{"formula": "ZrSiO4", "sg": "I41/amd", "xc": "B3LYP", "remark": "of the electrons alone, at long wavelengths", "refractive index": 1.92, "birefringence": 0.0565, "expt.": "refractive index = 1.926 (zircon, at 589 nm, natural mineral), size of the birefringence = 0.059 (zircon, high-type zircon)"}